Cs<sub>2</sub>Rb<sub>2</sub>Cd<sub>4</sub>SbAs<sub>3</sub> [I4mm] by DFT (PBEsol) => bulk modulus 21 GPa